First-principles data

According to DFT-LDA, AgGaP₂S₆ [C2, No. 5] (remark: doubtful: it includes the strain energy of another functional's geometry) has a formation energy of -0.4 eV/atom.
According to SG4, Cd₆S₅Se [C222, No. 21] has a formation energy of -0.6 eV/atom.
At the GGA-PBEsol level, FeOsAl4 [Pmc21] shows a formation energy of -0.4 eV/atom.
According to PBEsol+D3(BJ), Cu₂SnGeO₆ [Pmm2, No. 25] (remark: doubtful: it includes the strain energy of another functional's geometry) has a formation energy of -1.1 eV/atom.
According to HSE, Ti₂TaNbC₃ [R3m, No. 160] (remark: doubtful: it includes the strain energy of another functional's geometry) has a formation energy of -0.8 eV/atom.
At the PET-MAD-S 1.6 (machine-learned potential) level, Y6PdBi2 [P-62m] shows a formation energy of -0.7 eV/atom.
At the r2SCAN+D4 level, Bi₂In₂Ga₂Se₉ [C2/m, No. 12] (remark: doubtful: it includes the strain energy of another functional's geometry) shows a formation energy of -0.5 eV/atom.
At the SevenNet-0+D3(BJ) (machine-learned potential) level, an ultrathin sheet of Na₂PdCl₆ [R3̄, No. 148] (layer number N = 1) (remark: doubtful) shows a formation energy of -1.1 eV/atom.
At the PET-OMAD-S (machine-learned potential) level, Ca₅Pd₄Ag [P4/mmm, No. 123] shows a formation energy of -0.6 eV/atom.
At the SevenNet-0 (machine-learned potential) level, Co3Ni [Pmmn] shows a formation energy of 0.0 eV/atom.
According to HSE, SrTa₂O₆ [P3̄1m, No. 162] has a formation energy of -3.1 eV/atom.
At the HSE level, RbKAg₂Te₂ [P3̄m1, No. 164] shows a formation energy of -0.8 eV/atom.
According to PET-OMat-S (machine-learned potential), Y₃Ni₂Zn [P4/mmm, No. 123] has a formation energy of -0.4 eV/atom.
At the r2SCAN+SOC level, MgCu2SiS2Se2 [Fmm2] (remark: doubtful: it includes the strain energy of another functional's geometry) shows a formation energy of -0.7 eV/atom.
At the r²SCAN level, RbCrSe₂ [P3̄m1, No. 164] shows a formation energy of -1.1 eV/atom.
At the HSE level, Hf₂TaMoSi₂ [Pmc2₁, No. 26] (remark: doubtful: it includes the strain energy of another functional's geometry) shows a formation energy of -0.8 eV/atom.
At the r²SCAN level, Cs₄RhO₄ [C2/m, No. 12] shows a formation energy of -1.3 eV/atom.
At the DFT-LDA level, CaVCrB₆ [Imm2, No. 44] (remark: doubtful: it includes the strain energy of another functional's geometry) shows a formation energy of -0.6 eV/atom.
At the PET-OMAD-S (machine-learned potential) level, In5AlAs4P2 [P1] shows a formation energy of -0.2 eV/atom.
At the SevenNet-0 (machine-learned potential) level, FePtNi [C2, No. 5] shows a formation energy of -0.1 eV/atom.
According to r²SCAN, ScAu₅ [C2/m, No. 12] (remark: doubtful: it includes the strain energy of another functional's geometry) has a formation energy of -0.4 eV/atom.
At the N12 level, RuFeP₄ [P2/m, No. 10] (remark: doubtful: it includes the strain energy of another functional's geometry) shows a formation energy of -0.7 eV/atom.
According to GGA-PBEsol, LaY₅AsP₅ [P1, No. 1] has a formation energy of -1.6 eV/atom.
According to r²SCAN, CdCuSi₂P₄ [I4̄, No. 82] has a formation energy of -0.2 eV/atom.
At the r²SCAN level, Ti4CuAg11 [Pm-3m] shows a formation energy of 0.1 eV/atom.
According to r²SCAN, Ag₂HgSiOTeSe₂ [Cm, No. 8] has a formation energy of -0.5 eV/atom.
According to MACE-MPA-0 (machine-learned potential), KHI2 [I4/mcm] has a formation energy of -0.9 eV/atom.
At the HSE level, Sn₃SiSe₆O₂ [C222, No. 21] (remark: doubtful: it includes the strain energy of another functional's geometry) shows a formation energy of -0.4 eV/atom.
At the HSE level, CaSc₂Pd₂ [P4/mbm, No. 127] (remark: doubtful: it includes the strain energy of another functional's geometry) shows a formation energy of -0.7 eV/atom.
According to vdW-DF-cx, CaGe2O5 [Pbam] (remark: doubtful: it includes the strain energy of another functional's geometry) has a formation energy of -2.2 eV/atom.
According to PET-OMat-S (machine-learned potential), Y3RhNi [P21/m] has a formation energy of -0.5 eV/atom.
At the r2SCAN+D3(BJ) level, Ag₂CdGeS₄ [I4̄, No. 82] (remark: doubtful: it includes the strain energy of another functional's geometry) shows a formation energy of -0.5 eV/atom.